Compound  System  Method  Remark  Result
wurtzite Al0.67Sc0.33N(0001) capacitor with short-circuited Pt(111) electrodes  8 cation planes thick, ordered alloy with zigzag chains of the rarer cation, fcc Pt strained to fit the film, abrupt single-domain model, with Al in place of the metal of the electrode's first plane at its top interface, at the bottom electrode  PBEsol on r²SCAN+rVV10 geometries  the same calculation in r2SCAN+rVV10 missed its lab check; an electrode reconstructed; includes any change in the interface's bonding  change in the electron barrier on polarization switching (pointing away from the electrode minus toward it) -0.39 eV
ferroelectric orthorhombic (Pca2_1) Hf0.5Zr0.5O2(111) sandwiched between short-circuited Pt(111) electrodes  6 cation planes thick, ordered alloy, fcc Pt strained to fit the film, abrupt single-domain model, polarization counted from cubic fluorite, with 1 O added for each outermost cation at its top interface, at the bottom electrode  PBEsol with a finer k-mesh on r²SCAN+rVV10 geometries  the same calculation in r2SCAN+rVV10 missed its lab check; an electrode reconstructed; includes any change in the interface's bonding  change in the electron barrier on polarization switching (pointing away from the electrode minus toward it) 0.17 eV
short-circuited Mo(110)/Hf0.5Zr0.5O2(001)/Mo(110) capacitor with a polar Pca2_1 film  8 cation planes thick, ordered alloy, bcc Mo strained to fit the film, abrupt single-domain model, polarization counted from cubic fluorite, with 1 O added for each outermost cation at its top interface, at the top electrode  RPBE on r²SCAN+rVV10 geometries  the same calculation in r2SCAN+rVV10 missed its lab check; includes any change in the interface's bonding  change in the electron barrier on polarization switching (pointing away from the electrode minus toward it) 0.27 eV
wurtzite Al0.86B0.14N(0001) capacitor with Ti(0001) electrodes under short-circuit boundary conditions  film thickness 8 cation layers, ordered zigzag chains of the minor cation, hcp Ti constrained to the film's in-plane lattice, one domain  r²SCAN+rVV10  this method missed its lab check; an electrode reconstructed; an interface reacted; includes any change in the interface's bonding  change in the electron barrier on polarization switching (pointing away from the electrode minus toward it) 0.00 eV; effective screening length 0.000 Å
ferroelectric orthorhombic (Pca2_1) ZrO2(111) sandwiched between short-circuited V(111) electrodes  ferroelectric thickness 6 cation layers, mismatch strain applied to the bcc V metal, abrupt junctions, one domain, P referred to centrosymmetric cubic fluorite  PBEsol on r²SCAN+rVV10 geometries  the same calculation in r2SCAN+rVV10 missed its lab check; an electrode reconstructed; includes any change in the interface's bonding  change in the electron barrier on polarization switching (pointing away from the electrode minus toward it) -0.13 eV
capacitor at V = 0 (film: wurtzite Al0.67Sc0.33N (0001), both electrodes: TiN (111) with Ti termination)  8 cation planes thick, ordered alloy with zigzag chains of the rarer cation, rock-salt TiN strained to fit the film, abrupt single-domain model, with Al in place of all the outermost cations at its top interface, at the top electrode  PBEsol on r²SCAN+rVV10 geometries  the same calculation in r2SCAN+rVV10 missed its lab check; the electrode is strained by up to 5.6%; includes any change in the interface's bonding  change in the electron barrier on polarization switching (pointing away from the electrode minus toward it) -0.89 eV
wurtzite AlN(0001) capacitor with Ru(0001) electrodes under short-circuit boundary conditions  8 cation planes thick, hcp Ru strained to fit the film, abrupt single-domain model, with 1/3 N added for each outermost cation at its top interface, at the top electrode  LDA on r²SCAN+rVV10 geometries  the same calculation in r2SCAN+rVV10 missed its lab check; includes any change in the interface's bonding  change in the electron barrier on polarization switching (pointing away from the electrode minus toward it) -0.45 eV
shorted metal-ferroelectric-metal structure of Pca2_1 Hf0.5Zr0.5O2(001) with Ti-terminated TiN(111) as top and bottom electrodes  8 cation planes thick, ordered alloy, rock-salt TiN strained to fit the film, abrupt single-domain model, polarization counted from cubic fluorite, with 1/2 O added for each outermost cation at its top interface, at the bottom electrode  PBEsol on r²SCAN+rVV10 geometries  the same calculation in r2SCAN+rVV10 missed its lab check; electrons in the film probably pin an interface's barrier; includes any change in the interface's bonding  change in the electron barrier on polarization switching (pointing away from the electrode minus toward it) 0.39 eV
shorted capacitor of polar (Pca21) Hf0.5Zr0.5O2 (001) on Ti-ended TiN(111) and under W(110)  8 cation planes thick, ordered alloy, rock-salt TiN and bcc W strained to fit the film, abrupt single-domain model, polarization counted from cubic fluorite, at the top electrode  PBEsol on r²SCAN+rVV10 geometries  the same calculation in r2SCAN+rVV10 missed its lab check; includes any change in the interface's bonding  change in the electron barrier on polarization switching (pointing away from the electrode minus toward it) -0.58 eV
wurtzite Al0.67Sc0.33N(0001) capacitor with Ru(0001) electrodes under short-circuit boundary conditions  8 cation planes thick, ordered alloy with zigzag chains of the rarer cation, hcp Ru strained to fit the film, abrupt single-domain model, with 1 N added for each outermost cation at its top interface, at the top electrode  r²SCAN+rVV10  this method missed its lab check; includes any change in the interface's bonding  change in the electron barrier on polarization switching (pointing away from the electrode minus toward it) 0.51 eV; effective screening length 0.022 Å
a shorted capacitor of polar (Pca21) Hf0.5Zr0.5O2 (001) between W(110) electrodes  8 cation planes thick, ordered alloy, bcc W strained to fit the film, abrupt single-domain model, polarization counted from cubic fluorite, with Ru in place of the metal of the electrode's first plane at its top interface, at the top electrode  r²SCAN+rVV10  this method missed its lab check; an electrode reconstructed; includes any change in the interface's bonding  change in the electron barrier on polarization switching (pointing away from the electrode minus toward it) -0.52 eV; effective screening length -0.038 Å
short-circuited Ru(0001)/Hf0.5Zr0.5O2(111)/Ru(0001) capacitor with a polar Pca2_1 film  6 cation planes thick, ordered alloy, hcp Ru strained to fit the film, abrupt single-domain model, polarization counted from cubic fluorite, with V in place of all the outermost cations and 1/2 O added for each outermost cation at its top interface, at the bottom electrode  PBEsol with a finer k-mesh on r²SCAN+rVV10 geometries  the same calculation in r2SCAN+rVV10 missed its lab check; sensitive to spin; includes any change in the interface's bonding  change in the electron barrier on polarization switching (pointing away from the electrode minus toward it) -0.15 eV
MFM capacitor of tetragonal (P4mm) PbZr0.5Ti0.5O3 (001) with its VN(001) top and bottom electrodes shorted  17 cation planes thick, ending in (Zr,Ti)O2, ordered alloy, rock-salt VN strained to fit the film, abrupt single-domain model  spin-polarized r²SCAN+rVV10 on geometries relaxed without spin  the same calculation in r2SCAN+rVV10 missed its lab check; sensitive to spin; carriers spilled into the film in r2SCAN+rVV10, so barriers and fields reflect a pinned band edge, not the interface; includes any change in the interface's bonding  change in the electron barrier on polarization switching (pointing away from the electrode minus toward it) 1.02 eV
capacitor at V = 0 (film: wurtzite Al0.86B0.14N (0001), both electrodes: VN (111) with V termination)  t = 8 cation layers, cation-ordered alloy (minority species in zigzag chains), VN (B1) strained to lattice-match the film, monodomain state  spin-polarized r²SCAN+rVV10 on geometries relaxed without spin  the same calculation in r2SCAN+rVV10 missed its lab check; an interface reacted; sensitive to spin; includes any change in the interface's bonding  change in the electron barrier on polarization switching (pointing away from the electrode minus toward it) -0.19 eV
short-circuited Mo(110)/ZrO2(001)/Mo(110) capacitor with a polar Pca2_1 film  ferroelectric thickness 10 cation layers, mismatch strain applied to the bcc Mo metal, abrupt junctions, one domain, P referred to centrosymmetric cubic fluorite  r²SCAN+rVV10  this method missed its lab check; includes any change in the interface's bonding  change in the electron barrier on polarization switching (pointing away from the electrode minus toward it) 0.03 eV; effective screening length 0.003 Å
a shorted capacitor of polar (Pca21) Hf0.5Zr0.5O2 (111) between Rh(111) electrodes  6 cation planes thick, ordered alloy, fcc Rh strained to fit the film, abrupt single-domain model, polarization counted from cubic fluorite, with 1/2 O added for each outermost cation at its top interface, at the bottom electrode  PBEsol with a finer k-mesh on r²SCAN+rVV10 geometries  the same calculation in r2SCAN+rVV10 missed its lab check; includes any change in the interface's bonding  change in the electron barrier on polarization switching (pointing away from the electrode minus toward it) -0.03 eV
short-circuited Ir(110)/Hf0.5Zr0.5O2(001)/Ir(110) capacitor with a polar Pca2_1 film  single-domain ordered-alloy film of 8 cation layers, abrupt interfaces, fcc-Ir coherently strained to the film, cubic fluorite as the polarization reference  TASK on r²SCAN+rVV10 geometries  the same calculation in r2SCAN+rVV10 missed its lab check; includes any change in the interface's bonding  change in the electron barrier on polarization switching (pointing away from the electrode minus toward it) -0.39 eV
short-circuited W(110)/ZrO2(001)/W(110) capacitor with a polar Pca2_1 film  8 cation planes thick, bcc W strained to fit the film, abrupt single-domain model, polarization counted from cubic fluorite, with 1/2 N added for each outermost cation at its top interface, at the top electrode  LDA on r²SCAN+rVV10 geometries  the same calculation in r2SCAN+rVV10 missed its lab check; includes any change in the interface's bonding  change in the electron barrier on polarization switching (pointing away from the electrode minus toward it) 0.01 eV
RuAl(110)/Pca2_1-Hf0.5Zr0.5O2(001)/RuAl(110) heterostructure under short-circuit boundary conditions  8 cation planes thick, ordered alloy, CsCl-type RuAl strained to fit the film, abrupt single-domain model, polarization counted from cubic fluorite, with 1/2 F added for each outermost cation at its top interface, at the bottom electrode  RPBE on r²SCAN+rVV10 geometries  the same calculation in r2SCAN+rVV10 missed its lab check; includes any change in the interface's bonding  change in the electron barrier on polarization switching (pointing away from the electrode minus toward it) -0.06 eV
a shorted capacitor of tetragonal (P4mm) PbZr0.5Ti0.5O3 (001) between Ir(001) electrodes  16 cation planes thick, ending in (Zr,Ti)O2 below and PbO above, ordered alloy, fcc Ir strained to fit the film, abrupt single-domain model, at the bottom electrode  TASK on r²SCAN+rVV10 geometries  the same calculation in r2SCAN+rVV10 missed its lab check; a band edge is near the Fermi level in r2SCAN+rVV10, so carriers may spill into the film; includes any change in the interface's bonding  change in the electron barrier on polarization switching (pointing away from the electrode minus toward it) 1.11 eV
capacitor at V = 0 (film: wurtzite ZnO (0001), both electrodes: HfN (111) with N termination)  film: 8 cation layers, single domain, electrodes: cubic (B1) HfN strained to film, interfaces: abrupt  LDA on r²SCAN+rVV10 geometries  the same calculation in r2SCAN+rVV10 missed its lab check; an electrode reconstructed; sensitive to the k-mesh; carriers spilled into the film in r2SCAN+rVV10, so barriers and fields reflect a pinned band edge, not the interface; includes any change in the interface's bonding  change in the electron barrier on polarization switching (pointing away from the electrode minus toward it) -0.84 eV
a shorted capacitor of polar (Pca21) Hf0.5Zr0.5O2 (001) between Ta-ended TaN(111) electrodes  8 cation planes thick, ordered alloy, rock-salt TaN strained to fit the film, abrupt single-domain model, polarization counted from cubic fluorite  TASK on r²SCAN+rVV10 geometries  the same calculation in r2SCAN+rVV10 missed its lab check; an electrode reconstructed; includes any change in the interface's bonding  change in the electron barrier on polarization switching (pointing away from the electrode minus toward it) -0.93 eV
a shorted capacitor of polar (Pca21) HfO2 (001) between W(110) electrodes  8 cation planes thick, bcc W strained to fit the film, abrupt single-domain model, polarization counted from cubic fluorite  PBEsol on r²SCAN+rVV10 geometries  the same calculation in r2SCAN+rVV10 missed its lab check; includes any change in the interface's bonding  change in the electron barrier on polarization switching (pointing away from the electrode minus toward it) -0.45 eV
short-circuited Ru(0001)/HfO2(111)/Ru(0001) capacitor with a polar Pca2_1 film  6 cation planes thick, hcp Ru strained to fit the film, abrupt single-domain model, polarization counted from cubic fluorite, with 1/2 O added and 1/2 H added for each outermost cation at its top interface, at the bottom electrode  PBEsol on r²SCAN+rVV10 geometries  the same calculation in r2SCAN+rVV10 missed its lab check; includes any change in the interface's bonding  change in the electron barrier on polarization switching (pointing away from the electrode minus toward it) -0.17 eV